r2SCAN run on a-In–Ga–Zn–O with cation ratio In:Ga:Zn = 1:1:2, In atom (bonded to 6 O; 3.74 Å from the defect) at an O vacancy (charge 0; the missing O was bonded to 1 In, 1 Ga and 2 Zn; nearest metals Zn at 1.8 Å, In at 1.9 Å, Zn at 1.9 Å, Ga at 2.5 Å and Zn at 3.4 Å) (remark: such values missed their lab check, which had only other elements; a learned potential made the glass) finished: QCC C_Q for In-115 = 159 MHz, EFG asymmetry parameter η = 0.34
HSE06 run on α-alumina [R-3c, No. 167], Zn–Zn complex (Zn_{Al}–Zn_{Al}), charge +1, spin 3/2, about C1 symmetry, nucleus: O with 3 Al at 1.89 to 1.96 Å and 1 Zn at 2.14 Å, 2.48 Å from the atom with the most spin (remark: the ground state is unsure) finished: ¹⁷O isotropic hyperfine coupling constant = -11.9 MHz, electron–nuclear dipolar coupling constant T for ¹⁷O (A∥ = A_iso + 2T) = -23.0 MHz, ¹⁷O CQ = -7.35 MHz, EFG asymmetry parameter η = 0.41, Voronoi spin population of the atom = 0.419 electrons, atomic s spin population ρs (PAW sphere) = 0.008 electrons
rev-vdW-DF2//r2SCAN+rVV10 run on Si(100)-(2×1), with one H on each dimer atom, etch step (*Si)2(*SiH)SiH + H2O2(g) → (*Si)(*SiH)SiH(OH) + *Si(OH) (H2O2 breaking the Si-Si back bond; doped with P; P in place of a subsurface Si, two bonds from the site), 1.18 nm² cell (remark: not checked against measurements; a state is metallic, and so sensitive to the k-mesh) finished: E_ads = E(surface + reactant) − E(surface) − E(reactant) = -0.30 eV
transition-state theory on rev-vdW-DF2//r2SCAN+rVV10 run on bare Cu(111), reaction Pt(MeCp)Me3 → Pt(MeCp)Me2* + Me* (dissociative adsorption), 0.88 nm² cell (remark: r2SCAN+rVV10 missed its lab check on barriers; a higher saddle may lie on the way; crowded by its periodic images) finished: log k (base 10, s⁻¹) referenced to the adsorbed state, T = 100 °C = 11.6, log k (base 10, s⁻¹) referenced to the adsorbed state, T = 200 °C = 11.9, log k (base 10, s⁻¹) referenced to the adsorbed state, T = 300 °C = 12.1
r2SCAN molecular dynamics run on tungsten (110) after deposition of 7.1 Cl per nm² onto the bare surface, one impact of a neutral 25 eV Ar atom, incident along the normal, aimed at a point 0.1 Å from the highest atom, which is Cl, on a line that passes 0.08 Å from Cl 1.9 Å above the top and 1.30 Å from W 0.1 Å below the top, slab at 0 K (remark: not checked against measurements; one trajectory, not a mean) finished: Ar kinetic energy after reflection = 1.68 eV, percentage of initial kinetic energy retained by the reflected argon = 6.7 %, polar exit angle θf of scattered Ar, measured from the normal = 39 degrees, angular deflection of the scattered argon from its initial direction = 141 degrees
G0W0@ωB97X-D3(BJ)//ωB97X-D3(BJ) run on gaseous SiH2(OH)2, name: dihydroxysilane finished: electron binding energy of occupied level 7, numbered downward from the highest with degenerate levels taken together = 18.2 eV, electron binding energy of occupied level 8, numbered downward from the highest with degenerate levels taken together = 19.7 eV
HISS run on cubic zinc selenide, Se vacancy, total magnetic moment 1 μB for q = +1 and 0 μB for q = 0 (remark: one charge is never the lowest (negative U); such values missed their lab check) finished: energy released on relaxing charge state +1 from the equilibrium geometry of charge state 0 to its own = 1.44 eV, energy released on relaxing charge state 0 from the equilibrium geometry of charge state +1 to its own = 1.24 eV
r2SCAN+rVV10//rev-vdW-DF2 run on reaction 8 AlH3(N(CH3)3)(g) + 1/2 [RuCl4]2(g) → RuAl6(s) + 2 AlHCl2(g) + 8 N(CH3)3(g) + 11 H2(g) (remark: this method missed its lab check, putting depositions too far uphill) finished: reaction energy from total electronic energies = -6.68 eV, ΔG at 200 °C with each gas at 1 bar = -14.55 eV, ΔG at 300 °C with each gas at 1 bar = -16.06 eV, ΔG at 400 °C with each gas at 1 bar = -17.59 eV
PBEsol on HSE06 geometries run on HfO2 on SiO2 (both amorphous), interstitial H (charge -1; 2.3 Å into the amorphous SiO2 from the interface; nearest its centre are H at 0.0 Å, Si at 1.5 Å and O at 2.4 Å) in a stack (remark: atoms' shifts narrowly missed their lab check; one small model of the interface) finished: initial-state contribution to the defect-induced O 1s binding-energy shift ΔEB of an individual atom 2.4 Å from the defect center (algebraically higher of 2 distinct shifts at that distance) = -0.80 eV, initial-state O 1s core-level shift (CLS) in binding energy due to the defect for a single atom at 2.6 Å from its centre (3rd highest in value of 3 inequivalent sites there) = -0.59 eV, initial-state O 1s core-level shift (CLS) in binding energy due to the defect for a single atom at 2.6 Å from its centre (2nd highest in value of 3 inequivalent sites there) = -0.41 eV
r2SCAN ΔSCF on HSE06 geometries run on nitrided SiO2/Si(001), O atom (bonded to 2 Si at 1.61 to 1.65 Å with an angle of 148°; 1.9 Å from the defect's centre; 0.3 Å into the amorphous SiO2 from the interface) at a regular Si-Si bond with added H and OH (charge 0; 1.0 Å into the Si from the interface) in a stack (remark: atoms' shifts narrowly missed their lab check; one small model of the interface) finished: O 1s core-level shift (CLS) referenced to the same atom in the defect-free cell = 0.16 eV
PBEsol on HSE06 geometries run on rocksalt magnesium oxide, Os replacing Mg, charge -1, spin 1/2, about D4h symmetry, nucleus: Os with 6 O at 2.19 to 2.43 Å, part of the defect and with the most spin (remark: transition-metal guests' couplings missed their lab check; much of the isotropic part may be the PAW potential's error; the PAW potential made test molecules' isotropic parts too large; the orbital term is left out, and may be large; the isotropic part lacks core polarization) finished: isotropic hyperfine parameter a of ¹⁸⁹Os = 1167 MHz
r2SCAN run on cubic Y2O3 [Ia-3], Ge on Y's site next to Si on Y's site, charge -2, on the Y site with 6 O at 2.25 to 2.33 Å finished: net atomic charge from Bader analysis for one O atom 1.5 Å from the center of the defect = -1.57 e, net atomic charge from Bader analysis for one O atom 2.0 Å from the center of the defect = -1.61 e, net atomic charge from Bader analysis for one O atom 2.1 Å from the center of the defect = -1.60 e, mean QTAIM charge q(O) of 2 atoms 3.1 Å from the centre of the defect = -1.42 e, mean QTAIM charge q(Y) of 2 atoms 3.2 Å from the centre of the defect = 2.17 e, net atomic charge from Bader analysis for one O atom 3.4 Å from the center of the defect = -1.43 e
r2SCAN on HSE06 geometries run on zincblende SiGe [F-43m, No. 216], Pt replacing Si, an ordered alloy, charge +1, spin 1/2, about C3v symmetry, nucleus: Si with 4 Ge at 2.39 to 2.41 Å, 4.02 Å from the atom with the most spin, mean of 3 alike (remark: sensitive to the k-mesh) finished: Voronoi spin population of the atom = 0.039 electrons
PBEsol (partly with r2SCAN force constants) + T-matrix and Boltzmann transport run on zincblende aluminum phosphide [F-43m, No. 216], Cr replacing Al, q = +1, S = 2/2, without phonon–carrier scattering, n_def = 1×10²⁰ cm⁻³ (remark: the same calculation in r2SCAN missed its lab check on dopants that give free carriers; leaves out scattering by the defect's spin or reorientation) finished: κL (300 K, defect mass perturbation only) = 65.9 W/(m·K)
HSE06 on r2SCAN geometries run on a-In–Ga–Zn–O with cation ratio In:Ga:Zn = 2:3:1, O atom (bonded to 1 In and 2 Ga; 3.83 Å from the defect) (the higher in coupling of 2 such) at interstitial H (charge +1; as a hydroxyl; nearest metals Ga at 2.5 Å, In at 2.6 Å, In at 2.6 Å, In at 2.8 Å and Zn at 3.2 Å) (remark: such values missed their lab check; a learned potential made the glass; includes a lasting rearrangement of the glass) finished: ¹⁷O quadrupolar coupling constant C_Q = 5.66 MHz
PBEsol run on Ir(111) (clean), band of the antisymmetric deformation of CH3 bonded to Si (6 modes per cell) at the reacting site before the step SiMe3* → SiMe2* + Me* (earlier: SiMe3(NMe2) dissociates at its bond to NMe2), lateral cell size 1.0 nm² (remark: not checked against measurements) finished: surface-normal component of the infrared intensity per cell = 1.1 km/mol
HSE06 run on wurtzite zinc oxide [P63mc, No. 186], Tc replacing Zn, charge +1, spin 2, about Cs symmetry, nucleus: Zn with 4 O at 1.93 to 2.03 Å, 2.99 Å from the atom with the most spin, mean of 2 alike (remark: the isotropic part lacks core polarization) finished: principal component of A(⁶⁷Zn) with the smallest absolute value = 3.42 MHz, intermediate-magnitude principal value of the ⁶⁷Zn hyperfine tensor = 3.60 MHz, largest-magnitude principal value of the ⁶⁷Zn hyperfine tensor = 3.93 MHz
ωB97M-V//ωB97X-D3(BJ) run on gaseous CoCl2(AsH3), name: (arsine)dichlorocobalt finished: negative of the anion's reorganization energy from the neutral geometry (anion fragments into a loose complex) = -0.20 eV
DD-PBE0 on HSE06 geometries run on hexagonal lanthanum oxide, vacancy–Al complex (V_{O}–Al_{La}), charge -1, spin 1/2, on the O site with 4 La at a mean 2.39 Å, about Cs symmetry, nucleus: La with 7 O at 2.36 to 2.83 Å, 3.79 Å from the atom with the most spin, mean of 2 alike (remark: hardly checked against measurements for such a metal; the orbital term is left out, and may be large; the isotropic part lacks core polarization) finished: isotropic HFCC for lanthanum-139 = -6.82 MHz, anisotropic HF constant b of ¹³⁹La (defined by A∥ = a + 2b) = 1.51 MHz
transition-state theory with Eckart tunneling on ωB97M-V//ωB97X-D3(BJ) run on gas-phase ligand exchange Rh(Me-amd)(CO)2 + Si2H6 → RhH(CO)2 + CH3NC(CH3)N(CH3)SiH2SiH3, Me-amd: N,N'-dimethylacetamidinate (remark: not checked against measurements) finished: log10 P_rxn (per collision, T = 100 °C, high-pressure limit) = -11.6, log10 P_rxn (per collision, T = 200 °C, high-pressure limit) = -10.4, log10 P_rxn (per collision, T = 300 °C, high-pressure limit) = -9.6, log10 P_rxn (per collision, T = 400 °C, high-pressure limit) = -9.0
r2SCAN run on amorphous ternary oxide containing indium and gallium in a mole ratio of 1 to 1, Ga atom (with a share of the trapped electrons; neighbours O at 1.88, 1.96, 2.00 and 2.22 Å; nearest metal In at 2.86 Å; 1.57 Å from the defect) at an O vacancy with one H 2.1 Å away (charge -1; as H on metal; the missing O was bonded to 2 In and 1 Ga; the metals nearest to the vacant site are Ga at 1.6 Å, In at 2.0 Å, In at 2.2 Å, In at 3.7 Å and Ga at 3.7 Å) (remark: a learned potential made the glass; it may ionize in a larger cell; metals trap two of the electrons, and in HSE06 such forms are almost never as stable as charge +1) finished: change in atomic-sphere s occupancy Δns (same atom, with the defect minus without) = 0.07
PBE0-D3(BJ)//ωB97X-D3(BJ) run on the gas-phase dissociative ionization e⁻ + Co(C2Me2)(CO)2(NO) → Co(C2Me2)(CO)(NO)⁺ + CO + 2 e⁻, C2Me2: 2-butyne (remark: not checked against measurements) finished: thermochemical threshold at 0 K = 7.80 eV
RPBE on r2SCAN+rVV10 geometries run on one Mn atom on free-standing monolayer 1H-MoSe2 with two neighbouring empty Se columns (remark: the same calculation in r2SCAN+rVV10 missed its lab check; the path didn't fully converge) finished: saddle-point energy for passing through, measured from the free-atom limit = -2.36 eV, saddle-point energy for permeation through the sheet, relative to an adatom on the pristine sheet = -2.19 eV
r2SCAN run on a Si dangling bond (backed by three N) with added S near the interface of Si3N4 on the polar faces of GaN, 1.0 Å into the amorphous Si3N4 from interface 2, the N face, (000-1), of GaN against Si3N4 (remark: one site in one model; a lower structure may be missing; the passivant also bonds to other atoms; its rebonding leaves an atom further out short of a bond; involves a charge at which the stack's own anions bond to each other; the same calculation in HSE06 missed its lab check) finished: thermodynamic charge-state transition energy (+1/-1) from the valence band top of GaN = 1.43 eV
ωB97M-V//ωB97X-D3(BJ) run on gas-phase oxidative addition of H2S to Mo(CO)5 to form MoH(SH)(CO)5 (remark: this method missed its lab check on transition metals' reaction enthalpies; the path may end in a higher isomer of the product) finished: ΔH_rxn at 298 K = -51.1 kJ/mol, Gibbs free energy of the products relative to the reactants at 100 °C and 1 bar = 0.1 kJ/mol, Gibbs free energy of the products relative to the reactants at 200 °C and 1 bar = 13.8 kJ/mol, Gibbs free energy of the products relative to the reactants at 300 °C and 1 bar = 27.3 kJ/mol, Gibbs free energy of the products relative to the reactants at 400 °C and 1 bar = 40.6 kJ/mol
r2SCAN-D4//ωB97X-D3(BJ) run on gas-phase silylation Ni(Me-amd)2 + Si2H6 → Ni(Me-amd)(SiH3) + SiH3N(C(CH3)(NCH3))(CH3), Me-amd: N,N'-dimethylacetamidinate (remark: not checked against measurements; spin-contaminated; a far lower saddle may exist) finished: 298 K enthalpy of the transition structure for elementary step 2 of 2 on the singlet PES relative to infinitely separated reactants = -21.2 kJ/mol
rev-vdW-DF2//r2SCAN+rVV10 run on α-cristobalite SiO2(101) with 4.9 single silanols per nm², reaction O-SnMe(NMe2)2* + NH3 → O-SnMe(NH2)(NMe2)* + HNMe2 (co-reactant's ligand exchange; following O-H* + SnMe(NMe2)3 → O-SnMe(NMe2)2* + HNMe2; the grafted Sn is bonded to one O of the surface), 1.63 nm² cell (remark: not checked against measurements) finished: E(pre-reaction complex) − E(surface) − E(gas-phase reactant) = -0.62 eV, reaction energy with reactants and products at infinite separation = 0.06 eV, E_rxn at the preferred site among those considered (non-interacting reactants to non-interacting products) = -0.04 eV, reaction energy from isolated reactants to adsorbed products (before desorption) = -0.81 eV, volatile by-product desorption energy = 0.87 eV
ωB97M-V/C-PCM//B3LYP-D4 run on rupture of the Hf–N linkage of Hf(OH)3-NHHf(OH)3, a molecular model of the oxidised hafnium nitride surface, by the F⁻ anion in aqueous medium, pathway with the entering group first bound to the metal, at 1 M etchant with 3 more explicit waters (remark: this method missed its lab check; the metal has fewer neighbors than in many solids, so may react far more easily than its film; the metal may hold too few waters; ωB97M-V's barriers on metals are below measured ones; forms with a further bridge, which can be much lower, were left out) finished: largest free energy barrier at 25 °C measured from the reactants or any preceding minimum = 66.4 kJ/mol, decadic logarithm of the Eyring–Polanyi rate per bond in s⁻¹ at 25 °C with etchant at 1 mol dm⁻³ = 1.2
HSE06 on r2SCAN geometries run on amorphous In-Ga oxide (In:Ga = 1:5), Ga atom (neighbours O at 1.86, 1.89, 1.91, 2.03 and 2.08 Å; nearest metal Ga at 3.03 Å; 2.99 Å from the defect) at an O vacancy (charge +2; the missing O was bonded to 3 Ga; nearest metals Ga at 1.9 Å, Ga at 2.2 Å, Ga at 2.8 Å, Ga at 3.0 Å and Ga at 3.3 Å) (remark: such values missed their lab check; a learned potential made the glass; includes a lasting rearrangement of the glass) finished: ⁷¹Ga quadrupolar coupling constant C_Q = -21.8 MHz, EFG asymmetry parameter η = 0.48
r2SCAN run on amorphous ternary oxide containing indium and gallium in a mole ratio of 2 to 1, Ga atom (bonded to 4 O at 1.84 to 1.91 Å), quenched sample no. 6, free of defects (remark: such values missed their lab check; a learned potential made the glass) finished: ⁷¹Ga quadrupolar coupling constant C_Q = 22.6 MHz, EFG asymmetry parameter η = 0.33
HSE06 on r2SCAN geometries run on amorphous ternary oxide containing gallium and zinc in a mole ratio of 1 to 1, O atom (bonded to 1 Ga and 3 Zn; 3.96 Å from the defect) at an O vacancy (charge 0; the missing O was bonded to 2 Ga and 1 Zn; nearest metals Zn at 1.4 Å, Ga at 1.7 Å, Ga at 3.0 Å, Ga at 3.1 Å and Ga at 3.4 Å) (remark: such values missed their lab check; a learned potential made the glass) finished: ¹⁷O quadrupolar coupling constant C_Q = -2.63 MHz
r2SCAN on HSE06 geometries run on monoclinic HfO2 [P21/c], S on O's site next to Zr on Hf's site, charge -1, spin 1/2, on the O site with 3 Hf at a mean 2.08 Å, about C1 symmetry, nucleus: Hf with 7 O at 2.05 to 2.25 Å, 3.49 Å from the atom with the most spin finished: Voronoi spin population of the atom = 0.015 electrons